First-principles data

BEEF-vdW run on orthorhombic FePd6Ni2 (Fmmm, orthorhombic), -1.2% biaxial strain in the (001) plane finished: calculated band gap = 0.00 eV
DFT (PBEsol) run on tetragonal WRu2Ni (P4/mmm, tetragonal) finished: lowest optical phonon at the zone centre (negative if imaginary) = 122.1 cm⁻¹